- GeSi2N4 (space group Cc), neutral Si-on-Ge antisite, 28-atom cell, from the pure elements: SCAN (remark: doubtful: it includes the strain energy of another functional's geometry) formation energy -2.66 eV
- ordered W₀.₂₅Mo₀.₇₅Se₂ (space group #187), neutral fluorine interstitial, supercell size: 36 atoms, reference: pure elements: DFT-LDA (remark: doubtful: it includes the strain energy of another functional's geometry) formation energy 1.23 eV
- AlIn₂PAs₂ (space group #8), neutral arsenic on the aluminum site, supercell size: 30 atoms, reference: pure elements: GGA-PBEsol formation energy 2.09 eV
- Zr3TiN4 (space group Pm-3m), neutral Ti vacancy, 32-atom cell, from the pure elements: GGA-PBEsol formation energy 2.59 eV
- Ga2AlPAs2 (space group Imm2), neutral P-on-Ga antisite, 30-atom cell, from the pure elements: PW91 (remark: doubtful: it includes the strain energy of another functional's geometry) formation energy 2.41 eV
- monoclinic TaLaO₄, neutral oxygen monovacancy (site 4 of 4), supercell size: 24 atoms, reference: pure elements: LAK (remark: doubtful: it includes the strain energy of another functional's geometry) formation energy 6.84 eV
- AlInAsSb (space group #25), neutral antimony on the aluminum site, supercell size: 32 atoms, reference: pure elements: PET-OMat-S+D3(BJ) (machine-learned potential) formation energy 1.53 eV
- MnS (space group #166), neutral carbon interstitial, Mn-rich environment, 28 atoms per supercell: DFT-LDA (remark: doubtful: it includes the strain energy of another functional's geometry) formation energy 3.08 eV
- PtK₂H₆ (space group #225), neutral hydrogen monovacancy, supercell size: 36 atoms, reference: pure elements: SevenNet-0 (machine-learned potential) formation energy 0.32 eV
- AlN, neutral aluminum monovacancy, Al-rich environment, 36 atoms per supercell: PET-OMat-S (machine-learned potential) formation energy 9.51 eV
- NiPtFe (space group #8), neutral platinum on the iron site (next to 3 Fe, 6 Ni and 3 Pt), supercell size: 36 atoms, reference: pure elements: r²SCAN (remark: doubtful: it includes the strain energy of another functional's geometry) formation energy -0.14 eV
- clausthalite (PbSe), neutral selenium monovacancy, Se-rich environment, 32 atoms per supercell: rev-vdW-DF2 (remark: doubtful) formation energy 2.27 eV
- PdPb2 (space group I4/mcm), neutral Pb vacancy, 24-atom cell, Pb-rich: GGA-PBEsol formation energy 1.07 eV
- SnGe9Si6 (space group P3m1), neutral Si vacancy (site 5 of 6), 48-atom cell, from the pure elements: GGA-PBE (remark: doubtful) formation energy 2.87 eV
- MnPd2Li (space group Fm-3m), neutral Mn-on-Pd antisite, 32-atom cell, from the pure elements: r²SCAN (remark: doubtful: it includes the strain energy of another functional's geometry) formation energy 1.61 eV
- Nb2OC (space group Imm2), neutral O vacancy, 36-atom cell, from the pure elements: MACE-MPA-0 (machine-learned potential) formation energy 4.67 eV
- Sb2SSeTe, neutral S vacancy in a sheet, 35-atom cell, from the pure elements: GGA-PBE (remark: doubtful: it includes the strain energy of another functional's geometry) formation energy 1.26 eV
- MnCs₂F₆ (space group #225), neutral fluorine monovacancy, supercell size: 36 atoms, reference: pure elements: GGA-PBEsol formation energy 3.33 eV
- Ni₄PdCoFe₂ (space group #47), neutral nickel on the iron site, supercell size: 32 atoms, reference: pure elements: PET-OMat-S (machine-learned potential) formation energy 0.38 eV
- AlAgLi₂ (space group #216), neutral silver on the lithium site (next to 4 Al and 4 Li), supercell size: 32 atoms, reference: pure elements: GGA-PBEsol (remark: doubtful) formation energy -0.05 eV
- AlCl3, neutral Al-on-Cl antisite in a sheet, 32-atom cell, Al-rich: DFT-LDA (remark: doubtful: it includes the strain energy of another functional's geometry) formation energy 3.10 eV
- CdZnSe2 (space group Pmc21), neutral Cd interstitial, 32-atom cell, from the pure elements: revPBE (remark: doubtful: it includes the strain energy of another functional's geometry) formation energy 2.17 eV
- Ga₄AsPSb₂ (space group #6), neutral phosphorus self-interstitial, supercell size: 32 atoms, reference: pure elements: DFT-LDA (remark: doubtful: it includes the strain energy of another functional's geometry) formation energy 1.74 eV
- SiC₄ (space group #160), neutral carbon monovacancy (site 1 of 8), Si-rich environment, 40 atoms per supercell: PET-OMat-S (machine-learned potential) formation energy 3.99 eV
- SnPt3SSe7 (space group Pm), neutral Pt vacancy (next to 2 S and 4 Se), 24-atom cell, from the pure elements: r²SCAN (remark: doubtful: it includes the strain energy of another functional's geometry) formation energy 3.30 eV
- MoWSe4 (space group P-6m2), neutral Mo vacancy, 24-atom cell, from the pure elements: vdW-DF (remark: doubtful: it includes the strain energy of another functional's geometry) formation energy 4.18 eV
- nevskite (BiSe) (space group #164), neutral selenium monovacancy (site 1 of 3), Bi-rich environment, 36 atoms per supercell: PBE+D3(BJ) formation energy 1.33 eV
- CoMnNa₂As₂ (space group #115), neutral manganese monovacancy, supercell size: 24 atoms, reference: pure elements: GGA-PBEsol (remark: doubtful) formation energy 0.41 eV
- Ta3Mn3Sb2 (space group Pmm2), neutral Mn vacancy (14-fold site), 32-atom cell, from the pure elements: GGA-PBE formation energy 0.71 eV
- C15 Mn₂Zr (space group #227), neutral zirconium on the manganese site, Zr-rich environment, 24 atoms per supercell: GGA-PBEsol formation energy 0.96 eV
- Ga10AlInP10As2 (space group P1), neutral As interstitial, 24-atom cell, from the pure elements: SevenNet-0+D3(BJ) (machine-learned potential) formation energy 1.35 eV
- ordered Mg₀.₅Zn₀.₅O (space group #156), neutral oxygen monovacancy (next to 1 Mg and 3 Zn), supercell size: 32 atoms, reference: pure elements: MACE-MPA-0+D3(BJ) (machine-learned potential) formation energy 4.94 eV